Computed values

C1 Ge1 Si2 (R3m), Ga-on-Si substitution (3-fold site), 1 in 14 / LDA (remark: doubtful: it includes the strain energy of another functional's geometry) / substitution energy E_sub: -0.98 eV
S1 Se1 Te4 Y4(100) surface (Imm2), 6.7 Å film / r2SCAN / CBM depth below vacuum: 3.45 eV
Hf2V2GeSi (P4mm), neutral Si-on-Ge antisite, 24-atom cell / PBEsol / DOS near EF (about ±0.4 eV): 0.467 states/eV per atom
Co1 Cu1 Ti2 (P21/m) / LDA / compression modulus: 152 GPa
Fe1 Li1 O4 Ti1 (C2) / PBE (remark: doubtful) / calculated max. energy gap near EF: 1.091 eV / calculated highest occupied to lowest unoccupied eigenvalue gap: 1.091 eV
B2 Cr1 Mn1 (Amm2), neutral Cr vacancy, 24-atom cell, from the pure elements / PET-OMat-S (machine-learned potential) / formation enthalpy: 2.59 eV
Ge3 Si1 (P3m1), neutral Ge vacancy (site 3 of 6), 32-atom cell, Si-rich / PBEsol (remark: doubtful: it includes the strain energy of another functional's geometry) / formation enthalpy: 2.39 eV
Hf1 N1 Nb1 O3(100) surface (P21), 5.0 Å film / r2SCAN / γ_surf: 1.35 J/m²
wurtzite AlN (P63mc), (11-20) surface, 6.2 Å film / PBE / valence band maximum below the vacuum level: 5.82 eV [experiment: AlN (P63mc): ionisation energy = 9.5 eV (air-exposed epitaxial film, unchanged after sputter and anneal, synchrotron ARUPS)]
Ga3AlPAs3 (Amm2) / PBE / unit-cell parameter a: 4.022 angstrom / lattice parameter b: 8.039 angstrom / c: 11.36 angstrom
Ag1 Ca1(010) surface (Cmcm), 22.8 Å film / PET-MAD-S 1.6 (machine-learned potential) / γ_surf: 0.55 J/m²
Pt1 S1 Te1 (P3m1) / PBEsol / volume: 20.2 Å³/atom